DFT results

According to DD-PBE0 on HSE06 geometries, Au at a substitutional site paired with Ga at a substitutional site in Si (charge +1, spin 1/2, about Cs symmetry, nucleus: Si with 4 Si at 2.35 to 2.36 Å, 3.75 Å from the atom with the most spin, mean of 2 alike) (remark: the isotropic part lacks core polarization) has a Si-29 contact hyperfine constant of -13.1 MHz and a ²⁹Si anisotropic HFCC A$_{aniso}$ (A∥ = A$_{iso}$ + 2A_aniso) of -4.27 MHz.
According to r²SCAN on HSE06 geometries, Be on Si's site in 3C-SiC (space group F-43m) (3C polytype, charge -1, spin 1/2, about C3v symmetry, nucleus: Si with 4 C at 1.86 to 1.90 Å, 4.87 Å from the atom with the most spin, mean of 3 alike) (remark: the isotropic part lacks core polarization) has a Si-29 contact hyperfine constant of -5.31 MHz and a ²⁹Si anisotropic HFCC A$_{aniso}$ (A∥ = A$_{iso}$ + 2A_aniso) of -1.71 MHz.